Simulation summary

electron-induced heterolytic cleavage C2HF5 → C2F5⁺ + H⁻ in the gas phase, parent molecule: pentafluoroethane
functional: CCSD(T)//ωB97X-D3(BJ)
remark: not checked against measurements
thermochemical threshold energy at 0 K: 12.95 eV

electron-impact cracking of W(C2H4)(CO)4 gas to W(CO)4⁺ + C2H4 + 2e⁻
functional: B2GP-PLYP-D3(BJ)//ωB97X-D3(BJ)
remark: not checked against measurements
thermochemical threshold energy at 0 K: 10.10 eV

Cl⁻ production by DEA to gas-phase LaCl3(AsH3) with LaCl2(AsH3) as the neutral fragment
functional: B2GP-PLYP-D3(BJ)//ωB97X-D3(BJ)
remark: not checked against measurements
thermochemical threshold energy at 0 K: 2.08 eV

gas-phase ion-pair formation e⁻ + SnH2(CF3) → SnH2⁺ (as loosely held pieces) + CF3⁻ + e⁻
functional: ωB97M-V//ωB97X-D3(BJ)
remark: not checked against measurements
thermochemical threshold energy at 0 K: 7.60 eV

the gas-phase dissociative ionization e⁻ + YI2(OH) → YI(OH)⁺ + I + 2 e⁻
functional: B2GP-PLYP-D3(BJ)//ωB97X-D3(BJ)
remark: not checked against measurements
thermochemical threshold energy at 0 K: 10.00 eV

the gas-phase dissociative ionization e⁻ + GaH2Et → GaHEt + H⁺ + 2 e⁻
functional: ωB97M-V//ωB97X-D3(BJ)
remark: not checked against measurements
thermochemical threshold energy at 0 K: 16.85 eV

gas-phase dissociative electron attachment e⁻ + GaH2(NHtBu) → GaH(NHtBu) + H⁻
functional: r²SCAN-D4//ωB97X-D3(BJ)
remark: not checked against measurements
thermochemical threshold energy at 0 K: 2.66 eV

gas-phase dissociative ionization e⁻ + ScEtCl2 → ScEtCl + Cl⁺ + 2 e⁻
functional: B2GP-PLYP-D3(BJ)//ωB97X-D3(BJ)
remark: not checked against measurements
thermochemical threshold energy at 0 K: 18.34 eV

gas-phase dissociative ionization e⁻ + Ni(C2Me2)(CO)2 → Ni(C2Me2)(CO) + CO⁺ + 2 e⁻, C2Me2: 2-butyne
functional: ωB97M-V//ωB97X-D3(BJ)
remark: not checked against measurements
thermochemical threshold energy at 0 K: 15.73 eV

dissociative electron ionisation of an isolated IrOBr2 molecule into IrOBr⁺, atomic bromine and 2 outgoing electrons
functional: PBE0-D3(BJ)//ωB97X-D3(BJ)
remark: not checked against measurements
thermochemical threshold energy at 0 K: 12.48 eV

electron attachment to an isolated V(SH)2 molecule with dissociation into neutral V(SH) and the SH⁻ anion
functional: ωB97M-V//ωB97X-D3(BJ)
remark: not checked against measurements
thermochemical threshold energy at 0 K: 1.16 eV

electron-induced heterolytic cleavage WF5Cl → WF5⁺ + Cl⁻ in the gas phase
functional: PBE0-D3(BJ)//ωB97X-D3(BJ)
remark: not checked against measurements
thermochemical threshold energy at 0 K: 8.77 eV

electron-induced cleavage of a free CH2SH molecule into neutral CH2, the SH⁺ fragment ion and 2 outgoing electrons, parent molecule: sulfanylmethyl radical
functional: B2GP-PLYP-D3(BJ)//ωB97X-D3(BJ)
remark: not checked against measurements
thermochemical threshold energy at 0 K: 14.04 eV

gas-phase ion-pair formation e⁻ + Et2S2 → CH3CHSSCH2CH3⁺ + H⁻ + e⁻, parent molecule: diethyl disulfide
functional: B2GP-PLYP-D3(BJ)//ωB97X-D3(BJ)
remark: not checked against measurements
thermochemical threshold energy at 0 K: 9.79 eV

gas-phase ion-pair formation e⁻ + nOctSH → CH3CH2CH2CH2CH2CH2CH2CH2S⁺ (rearranged) + H⁻ + e⁻, parent molecule: 1-octanethiol
functional: B2GP-PLYP-D3(BJ)//ωB97X-D3(BJ)
remark: not checked against measurements
thermochemical threshold energy at 0 K: 9.57 eV

dissociative electron capture by gaseous ZrCl(OH)2 to give Zr(OH)2⁻ and atomic chlorine
functional: ωB97M-V//ωB97X-D3(BJ)
remark: not checked against measurements
thermochemical threshold energy at 0 K: 4.86 eV

the gas-phase dissociative electron attachment e⁻ + Ir(PF3) → Ir⁻ + PF3
functional: ωB97M-V//ωB97X-D3(BJ)
remark: not checked against measurements
thermochemical threshold energy at 0 K: 1.01 eV

I⁻ production by DEA to gas-phase MoO2ClI with MoO2Cl as the neutral fragment
functional: PBE0-D3(BJ)//ωB97X-D3(BJ)
remark: not checked against measurements
thermochemical threshold energy at 0 K: -0.07 eV

electron-induced heterolytic cleavage ZrOCl → ZrCl⁺ + O⁻ in the gas phase
functional: r²SCAN-D4//ωB97X-D3(BJ)
remark: not checked against measurements
thermochemical threshold energy at 0 K: 13.00 eV

gas-phase dissociative ionization e⁻ + Ge(OH)(OiPr) → Ge(OH)⁺ + OiPr + 2 e⁻
functional: r²SCAN-D4//ωB97X-D3(BJ)
remark: not checked against measurements
thermochemical threshold energy at 0 K: 10.88 eV

the gas-phase dissociative ionization e⁻ + CF3OCHF2 → CF3OCHF⁺ + F + 2 e⁻, parent molecule: difluoromethyl trifluoromethyl ether
functional: B2GP-PLYP-D3(BJ)//ωB97X-D3(BJ)
remark: this method's mean absolute error is over its lab check's limit
thermochemical threshold energy at 0 K: 13.04 eV

gas-phase dissociative electron attachment e⁻ + GeCl3(OMe) → GeCl2(OMe)⁻ + Cl
functional: r²SCAN-D4//ωB97X-D3(BJ)
remark: not checked against measurements
thermochemical threshold energy at 0 K: 0.41 eV

electron-induced heterolytic cleavage SiCl(NH2)3 → Si(NH2)3⁺ + Cl⁻ in the gas phase
functional: CCSD(T)//ωB97X-D3(BJ)
remark: not checked against measurements
thermochemical threshold energy at 0 K: 6.95 eV

the gas-phase dissociative electron attachment e⁻ + ZrCl4(PH3) → ZrCl3(PH3)⁻ + Cl
functional: ωB97M-V//ωB97X-D3(BJ)
remark: not checked against measurements
thermochemical threshold energy at 0 K: 3.26 eV